Calculated properties

[DFT-PBEsol] ordered Sr0.5Ca0.5Te2 (space group P4/nbm, no. 125): B0 = 39 GPa
[PET-OMAD-S+D3(BJ) (machine-learned potential)] Sr6Al3GaAs8 (space group P1, no. 1): B0 = 50 GPa
[PET-OMAD-S (machine-learned potential)] Sr3CaIr2Rh6 (space group R3m): B0 = 132 GPa
[PET-OMAD-S (machine-learned potential)] CuAgHgSnS2Se2 (space group P1, no. 1): B0 = 57 GPa
[DFT-r2SCAN] Pd4Au3In2 (space group C2/m): B0 = 151 GPa
[DFT-r2SCAN] AgHg2GaSeS3 (space group Cm, no. 8): B0 = 58 GPa
[DFT-PBEsol] ZrFeH (space group Pmma): B0 = 160 GPa
[DFT-r2SCAN] MnV2Co6Ge3 (space group Immm, no. 71): B0 = 210 GPa
[PET-OMat-S (machine-learned potential)] Mg2Cu3Ga (space group P63/mmc, no. 194): B0 = 89 GPa
[DFT-PBEsol] Hf2ZrCN2 (space group Immm, no. 71): B0 = 268 GPa
[PET-OMat-S (machine-learned potential)] Zr3Ni4Ge2Si2 (space group Immm): B0 = 154 GPa
[DFT-PBEsol] Ba2CuZn (space group Amm2, no. 38): B0 = 19 GPa
[GFN1-xTB (tight binding)] Si3Ge2C3 (space group C2, no. 5): B0 = 142 GPa
[DFT-HSE06] TaNb3W4 (space group Pmmm): B0 = 255 GPa
[PET-OMAD-S (machine-learned potential)] Ba3Mg4La (space group P4/mmm, no. 123): B0 = 20 GPa
[DFT-PBEsol] SrCaPd2Ga4Si2 (space group C2, no. 5): B0 = 86 GPa
[PET-OMat-S (machine-learned potential)] ordered RbCl0.2I0.8 (space group Immm, no. 71): B0 = 10 GPa
[DFT-PBEsol] Ti5TaCo6 (space group Cmmm): B0 = 185 GPa
[DFT-r2SCAN] AgIn2AsTe2 (space group I-4m2, no. 119): B0 = 41 GPa
[rVV10] HfZr2Se2Te4 (space group Cm, no. 8): B0 = 29 GPa
[DFT-PBEsol] Sr2La4Sn3O2 (space group I4/mmm, no. 139): B0 = 54 GPa
[DFT-r2SCAN] Ca3Zn11 (space group Immm): B0 = 63 GPa
[DFT-PBEsol] Rb2Co2NiS4 (space group Fmmm, no. 69): B0 = 27 GPa
[EAM (force field)] Ni3PtAg5 (space group Imm2, no. 44): B0 = 125 GPa